| formula | case | theory | remark | result |
|---|---|---|---|---|
| amorphous 1:3:2 indium-gallium-zinc oxide | O atom (neighbours Ga at 1.85 Å (which has 4 O), Zn at 1.93 Å (4 O), In at 2.12 Å (4 O); 2.63 Å from the defect) at an O vacancy (charge +2; the missing O was bonded to 2 Ga; nearest metals Ga at 1.6 Å, Ga at 2.7 Å, Zn at 2.8 Å, Ga at 3.1 Å and In at 3.5 Å), broadening = 1 eV, energy calibrated to expt. ZnO peak | r2SCAN with a full core hole | such values missed their lab check; a learned potential made the glass; includes a lasting rearrangement of the glass | O K-edge absorption threshold (taken at a cross-section of 0.25 Mb) 531.86 eV; O K-edge XAS centroid (528–548 eV) 538.44 eV; energy position of peak 1 of 3 in the O K-edge X-ray absorption near-edge structure 533.6 eV; hν at the 2nd of 3 O K-edge absorption maxima 536.5 eV; position of the 3rd of 3 oxygen K-edge X-ray absorption peaks 542.2 eV |
| a-Ga₂O₃ | mean spectrum of 64 random O atoms, undefected, smeared by 1 eV, with the energy correction that puts the ZnO peak at its measured position | r2SCAN with a full core hole | such values missed their lab check; a learned potential made the glass | O K-edge absorption threshold (taken at a cross-section of 0.25 Mb) 532.76 eV; O K-edge XAS centroid (528–548 eV) 538.94 eV; oxygen K-shell absorption peak energy E_p (only peak) 534.6 eV |